DFT results

Crystal, Symmetry, Case, Method, Work function Φ [eV]
Ti3SiC, -, "(001) film, ~12 Å thick, indexed on the ordered crystal's axes, outermost Ti replaced by Hf", DFT-PBEsol, 3.97
AgMg2Sr, -, "(001) film, t ≈ 13 Å, outermost Mg atoms replaced with Cd", PBEsol+D3(BJ), 3.62
orthorhombic Pt3La3P2(001), Cmcm, thickness t = 7.7 Å, DFT-r2SCAN, 3.82
trigonal Ta2ZrSiC4(11-20), P3m1, thickness t = 5.0 Å, DFT-PBEsol, 3.74
tetragonal Pd2YMg(110), P4/mmm, thickness t = 4.8 Å, DFT-PBEsol, 3.46
tetragonal InCoSc2(110), P4/mmm, thickness t = 6.7 Å, DFT-PBEsol, 3.89
tetragonal CuNi2Co(110), P4/mmm, thickness t = 5.2 Å, DFT (LDA), 4.84
hexagonal Nb4C2SiGe(11-20), P-6m2, thickness t = 6.4 Å, DFT-PBEsol, 4.01
tetragonal ZrCaP(100), P4/nmm, thickness t = 18.5 Å, DFT (LDA), 3.53
La2Au2Ga, P4/mbm, "(100) surface, 11.8 Å film", DFT-HSE06, 2.94
trigonal Au2CaBaAs2(11-20), P-3m1, thickness t = 11.1 Å, DFT-PBEsol, 3.52
NbW2, Cmmm, "(100) surface, 8.0 Å film", DFT-r2SCAN, 4.12
ZrCu2Ga, Fm-3m, "(110) surface, 4.3 Å film", DFT (LDA), 4.52
tetragonal In2ZnPd3(110), P4/mmm, thickness t = 11.2 Å, DFT-PBEsol, 4.65
SrAu5Zn, -, "(100) film, about 11 Å thick, with Pd for the outermost Au", DFT-r2SCAN, 4.10
tetragonal Ag3Au4Pd(100), I4/mmm, thickness t = 10.1 Å, DFT-PBEsol, 4.93